DFT results

Calculations on Ba3Ag4Sn2 (C2/m) with DFT-r2SCAN yield a V_zz(Sn) of -14.0 ×10²¹ V/m² and an asymmetry parameter of the electric field gradient at Sn of 0.54.

Calculations on Cu₆SnY₁₂ (Im-3) with DFT-r2SCAN yield a V_zz(Y) of -4.36 ×10²¹ V/m², an asymmetry parameter of the electric field gradient at Y of 0.15, a V_zz(Cu) of 6.42 ×10²¹ V/m², an asymmetry parameter of the electric field gradient at Cu of 0.83, a size of the Cu NMR quadrupolar coupling C_Q of 34.2 MHz and a highest ν_NQR(Cu) of 18.9 MHz.

Calculations on AgAu₆Sb (Fmmm) with DFT-r2SCAN yield a V_zz(Ag) of 2.68 ×10²¹ V/m², an asymmetry parameter of the electric field gradient at Ag of 0.79, a V_zz(Sb) of -8.42 ×10²¹ V/m², an asymmetry parameter of the electric field gradient at Sb of 0.39, a size of the Sb NMR quadrupolar coupling C_Q of 111 MHz and a highest ν_NQR(Sb) of 32.2 MHz.

With r2SCAN+rVV10, we obtain for PbIn2Te2Se2 (Cccm) a V_zz(Pb) of -11.8 ×10²¹ V/m², an asymmetry parameter of the electric field gradient at Pb of 0.34, a V_zz(In) of -6.52 ×10²¹ V/m², an asymmetry parameter of the electric field gradient at In of 0.39, a size of the In NMR quadrupolar coupling C_Q of 122 MHz and a highest ν_NQR(In) of 20.0 MHz.

Calculations on Cs₃I₅Mn (I4/mcm) with r2SCAN+U+rVV10 yield a V_zz(Mn) of -0.67 ×10²¹ V/m², an asymmetry parameter of the electric field gradient at Mn of 0.00, a size of the Mn NMR quadrupolar coupling C_Q of 5.31 MHz and a highest ν_NQR(Mn) of 1.59 MHz.

Calculations on O₁₁P₃RuSi (R-3c) with DFT-r2SCAN yield a V_zz(Ru) of 20.3 ×10²¹ V/m², an asymmetry parameter of the electric field gradient at Ru of 0.00, a size of the Ru NMR quadrupolar coupling C_Q of 226 MHz, a highest ν_NQR(Ru) of 67.7 MHz, a V_zz(Si) of -0.131 ×10²¹ V/m² and an asymmetry parameter of the electric field gradient at Si of 0.00.

With DFT-r2SCAN, we obtain for F₂In₂O₅Sr₃ (I4/mmm) a V_zz(In) of 11.0 ×10²¹ V/m², an asymmetry parameter of the electric field gradient at In of 0.00, a size of the In NMR quadrupolar coupling C_Q of 204 MHz, a highest ν_NQR(In) of 34.1 MHz, a V_zz(F) of 0.70 ×10²¹ V/m² and an asymmetry parameter of the electric field gradient at F of 0.00.

Calculations on C22H32Cl2Cu2N6O10 (P-1) with r2SCAN+rVV10 yield a V_zz(Cu) of 1.73 ×10²¹ V/m², an asymmetry parameter of the electric field gradient at Cu of 0.54, a size of the Cu NMR quadrupolar coupling C_Q of 9.19 MHz, a highest ν_NQR(Cu) of 4.81 MHz, a V_zz(Cl) of 0.42 ×10²¹ V/m² and an asymmetry parameter of the electric field gradient at Cl of 0.50.